When TiSn2O4 [P42/mbc] is calculated with r2SCAN, the basal-plane hole effective mass is 1.0 m0 and the hole mass parallel to the c-axis is 1.5 m0. We ran r2SCAN on La2Co2Br [P-6m2] and found that its net magnetization is 0.52 Bohr magnetons per atom. We ran r2SCAN on Rh3PtGe4 [Pm] and found that its stiffness matrix element C44 is 81.9 GPa, its stiffness matrix element C55 is 90.6 GPa, its stiffness matrix element C66 is 90.2 GPa, its stiffness matrix element C15 is -0.1 GPa, its stiffness matrix element C25 is -0.8 GPa and its stiffness matrix element C35 is 2.5 GPa. We ran r2SCAN on Rh3Pt2Cu [C2/m] and found that its Js is 0.33 T and its spin polarization at EF is -6 %. When MgPd3Ag [C2/c] is calculated with r2SCAN, the stiffness matrix element C46 is -19.3 GPa. We ran r2SCAN on Li4Ce3PaSe8 [R-3m] and found that its Js is 0.14 T and its spin polarization at EF is 97 %. We ran r2SCAN on VIrAl2 [P4/mmm] and found that its calculated band-gap energy is 0.00 eV. We ran r2SCAN on MgMn6As4 [P-6m2] and found that its Mn 3d PDOS per atom integrated over occupied states is 5.6, its band center ε_3d − EF of occupied Mn states is -3.22 eV, its As 4s PDOS per atom integrated over occupied states is 1.7, its band center ε_4s − EF of occupied As states is -12.03 eV, its As 4p PDOS per atom integrated over occupied states is 4.3 and its band center ε_4p − EF of occupied As states is -4.11 eV. When Rb7H5S [Cmcm] is calculated with r2SCAN+rVV10, the energy separation between the two highest valence bands is 0.00 eV. When La4Sb2AsTe [P2/m] is calculated with r2SCAN+rVV10, the imaginary dielectric function ε2 (interband only) at 0.5 eV is 2.5, the imaginary dielectric function ε2 (interband only) at 0.75 eV is 0.57, the imaginary dielectric function ε2 (interband only) at 1 eV is 0.41, the imaginary dielectric function ε2 (interband only) at 1.25 eV is 1.7, the imaginary dielectric function ε2 (interband only) at 1.5 eV is 4.8 and the imaginary dielectric function ε2 (interband only) at 2 eV is 7.6. We ran r2SCAN+U on BaMnV2O8 [P-3] and found that its Mn quadrupolar coupling constant CQ (absolute value) is 6.59 MHz, its highest-frequency Mn NQR line is 1.98 MHz, its Vzz at the V nucleus is 1.22 ×10²¹ V/m², its EFG asymmetry (V) is 0.00, its V quadrupolar coupling constant CQ (absolute value) is 1.54 MHz and its highest-frequency V NQR line is 0.329 MHz. We ran r2SCAN + SOC on MgSnSi2O6 [C2/c] and found that its r2SCAN+SOC band gap is 3.60 eV.